Formula; Symmetry; System; Method; Remark; Result
BaCe2O4; Pnma; (001) surface; r2SCAN meta-GGA; -; surface energy 0.67 J/m²
Ru2B3; P63/mmc; -; r2SCAN meta-GGA; -; formation energy -0.36 eV per atom
Ti3GaAl2; P-3m1; (10-10) surface; r2SCAN meta-GGA; -; work function 4.01 eV
Ti3W; P2_1/m, No. 11; -; r2SCAN meta-GGA; -; formation energy 0.04 eV per atom
BiAlO3; Pcca, No. 54; -; HSE06 hybrid DFT; -; formation energy -2.10 eV per atom
(103)-oriented W2B surface; I4/mcm, No. 140; -; r2SCAN meta-GGA; -; work function 4.68 eV
Cu2BeSnTe4; I-4, No. 82; -; r2SCAN+rVV10; -; volume 26.6 Å³ per atom
Cd3BeS4; I-42m, No. 121; -; HSE06 hybrid DFT; -; volume 22.1 Å³ per atom
Sm2(CN2)3; R-3c; (01-12) surface; r2SCAN meta-GGA; -; surface energy 0.51 J/m²
(211)-oriented Zr4Pt2N surface; Fd-3m, No. 227; -; r2SCAN meta-GGA; -; surface energy 2.14 J/m²
Ta2W5; R-3m; -; r2SCAN meta-GGA; -; "phonon-limited resistivity at 300 K along the best direction in r2SCAN 4.48 μΩ cm; ratio of the highest to the lowest resistivity by direction in r2SCAN 1.20; phonon-limited resistivity at 77 K by Ziman's formula in r2SCAN 0.66 μΩ cm; rise of the phonon-limited resistivity with temperature at 300 K in r2SCAN 0.367 % per K; Drude lifetime of the electrons at 300 K in r2SCAN 26.4 fs; plasma energy in r2SCAN 6.25 eV"
EuNi4As2; P4_2/mnm, No. 136; -; r2SCAN+rVV10; -; formation energy -0.56 eV per atom
AsS2; P2_1, No. 4; -; evGW0 from r2SCAN; -; least direct gap by evGW0 2.51 eV
Rb8Li8Mg7CoO16; Cm; -; r2SCAN meta-GGA; -; "shear modulus 30 GPa; Young's modulus 76 GPa"
(100)-oriented Na2GeSe3 surface; P2_1/c, No. 14; -; r2SCAN+rVV10; -; surface energy 0.25 J/m²
Ca2Au4Zn3; Cmce, No. 64; -; r2SCAN meta-GGA; -; magnetic moment 0.00 μB per atom
MgZr3N4; I4/mmm; -; r2SCAN meta-GGA; -; formation energy -1.80 eV per atom
Ca2Ni3Rh; R-3m, No. 166; -; DFT (PBEsol); -; magnetic moment 0.00 μB per atom
Ca3Cu11; Immm, No. 71; -; r2SCAN+rVV10; -; "shear modulus 32 GPa; Young's modulus 81 GPa"
LuNiO3; Pnma, No. 62; -; r2SCAN meta-GGA; -; "density 9.17 g/cm³; energy above competing phases -26 meV/atom; cohesive energy 6.00 eV/atom"
NiCu6; R-3m, No. 166; -; r2SCAN meta-GGA; -; volume 11.3 Å³ per atom
La2InTe; R-3m, No. 166; neutral Vac_Te center, Te-rich; r2SCAN+rVV10; -; formation energy 4.62 eV
Ba2RhGa; R3m, No. 160; -; r2SCAN+rVV10; the magnetic order is undecided; "largest atomic moment 0.03 μB; magnetisation 0.03 T; size of the spin polarisation at Fermi level 7 %"
Ni5B3; Cmcm, No. 63; -; r2SCAN meta-GGA; -; formation energy -0.20 eV per atom